Calculated properties

Calculations on RbBO2 (space group R-3c) with LAK yield an enthalpy of formation of -2.4 eV/atom. As measured, RbBO2 (R-3c) has a formation enthalpy of -971 kJ/mol (298 K).